Calculated properties

- Ba2Ag2S2Se (space group C2/m, monoclinic): DFT-PBEsol volume 27.2 Å³/atom
- Ti5Co3 (space group P4/mmm), at 9 GPa: DFT-r2SCAN density of states within about 0.2 eV of the Fermi level 0.681 states/eV per atom, spin polarisation near the Fermi level 21.57 %, largest spin moment on one atom 1.205 μB